First-principles data

Within rev-vdW-DF2, the band of the antisymmetric C-H stretch of CH3 bonded to C (2 modes per cell) at the reacting site after the step N-H* + Si(nPr)Cl3 → N-Si(nPr)Cl2* + HCl on β-Si3N4(0001) with 6.0 NH2 and 6.0 NH per nm² (1.5 nm² cell) (remark: the product may have lower forms) is found to have an avg. bond length (stretching bonds) of 1.103 Å.

Within HISS, fluorine substituting for oxygen in amorphous InGaZnO₄ generated with a cooling rate of 270 K/ps (O site, original bond lengths Ga–O 1.83 Å, Zn–O 2.02 Å, In–O 2.14 and 2.21 Å) (remark: a learned potential made the glass; not checked against measurements; one site in one model) is found to have an energy of reaction of ½F₂ with the oxygen vacancy of charge 0 to give a filled site of charge +1 (Fermi level at the bottom of the conduction band, negative if energetically favourable) of -4.18 eV and an energy of reaction of ½F₂ with the oxygen vacancy of charge +2 to give a filled site of charge +1 (Fermi level at the bottom of the conduction band, negative if energetically favourable) of -5.31 eV.

SiI3N(C(CH3)(NCH3))(CH3) adsorbed on Si-terminated IrSi(011) (axes b < a < c) was studied in r2SCAN+rVV10//rev-vdW-DF2 (remark: the same calculation in rev-vdW-DF2 missed its lab check on binding energies; a lower, chelated state may have been missed), where its ΔG_ads (harmonic approximation, 200 °C, 10 Pa) equals -0.10 eV, its ΔG_ads (harmonic approximation, 300 °C, 10 Pa) equals 0.24 eV and its ΔG_ads (harmonic approximation, 400 °C, 10 Pa) equals 0.57 eV.

Within ωB97M-V//ωB97X-D3(BJ), the gas-phase dissociative ionization e⁻ + ZrF4(thf) → ZrF4⁺ + THF + 2 e⁻ (thf: tetrahydrofuran) (remark: not checked against measurements) is found to have a 0 K thermochemical threshold energy of 14.81 eV.

The etch step (*O)(*Si)(*SiH)SiF + HF(g) → (*O)(*SiH)SiF2 + *SiH (HF breaking the Si-Si back bond; O inserted in one of its back bonds) on Si(100)-(2×1):H with one H on each dimer atom (1.18 nm^2 surface supercell) was studied in RPBE//r2SCAN+rVV10 (remark: not checked against measurements), where its E_ads before reaction (negative = bound) equals -0.08 eV and its reaction energy referenced to the separated reactants equals -1.01 eV.

the aqueous [Ag(C₆H₄N₃)(H₂O)] complex (linear, singlet, ligand bound by 1 ring N; ligand, in any protonation state: benzotriazole) was studied in ωB97M-V/SMD//B3LYP-D4 with 12 explicit outer waters, where its total outer-water charge (IAO) equals -0.03 e.

Within PBEsol ΔSCF on r2SCAN+rVV10 geometries, a surface P atom (bonded to 3 In; level with the surface's top heavy atom; one of 6 alike) of InP(110) (clean surface) is found to have a P 2p3/2 binding energy (referenced to the vacuum level, calibrated to one measured line) of 133.35 eV and a P 2p3/2 binding energy shift relative to the substrate peak of -0.16 eV.

Within r2SCAN+rVV10, the ligand transfer F* + Al(CH3)3 → CH3* + AlF(CH3)2, which hands CH3 to a top La atom (originally bonded to 9 F) on LaF3(0001) (1.33 nm² cell) (remark: not checked against measurements) is found to have an E_ads before reaction (negative = bound) of -1.56 eV and a ΔE_rxn (separated reactants → adsorbed products, before desorption) of -0.35 eV.

Within HSE06 on r2SCAN geometries, an O atom (bonded to 1 In, 1 Ga and 2 Zn; to 1 Ga and 2 Zn without the defect; 3.06 Å from the defect) at interstitial H (charge +1; as a hydroxyl; nearest metals Zn at 2.3 Å, Zn at 2.5 Å, In at 2.7 Å, Ga at 2.9 Å and Ga at 3.0 Å) in amorphous In-Ga-Zn-O (In:Ga:Zn = 2:2:1) (remark: such values missed their lab check; a learned potential made the glass; includes a lasting rearrangement of the glass; the sign means little, as η is near 1) is found to have a ¹⁷O C_Q of 2.35 MHz.

Al(CH₃)₂* dissociation into Al(CH₃)* and CH₃* on the Al/Rh-terminated RhAl(110) surface was studied in rev-vdW-DF2 (remark: this method puts whole depositions too far uphill), where its reaction energy with each species adsorbed separately equals -0.30 eV.

tricarbonyl(2,3-dimethylbutadiene)ruthenium adsorbed on hydroxylated monoclinic HfO2(-111), with 2.3 terminal OH and 2.3 bridging OH per nm² (coverage 0.76 per nm², intact) was studied in rev-vdW-DF2//r2SCAN+rVV10 (remark: not checked against measurements), where its adsorption energy, negative when adsorption is favourable equals -0.81 eV.

Within LAK, Li₄Sr₃Sb₄ (Immm, #71) (r2SCAN-relaxed structure, a < b < c) (remark: without dispersion, so weakly bound layers or chains may lie too far apart; its Fermi surface is small, so slight doping could change this greatly) is found to have a Sharvin conductance per unit area through the (001) plane of 0.0101 ×10¹⁵ S/m², a Sharvin conductance per unit area through the (100) plane of 0.0267 ×10¹⁵ S/m², a Sharvin conductance per unit area through the (010) plane of 0.0478 ×10¹⁵ S/m², a Sharvin conductance per unit area through the (110) plane of 0.0350 ×10¹⁵ S/m², a Sharvin conductance per unit area through the (101) plane of 0.0257 ×10¹⁵ S/m² and a Sharvin conductance per unit area through the (011) plane of 0.0434 ×10¹⁵ S/m².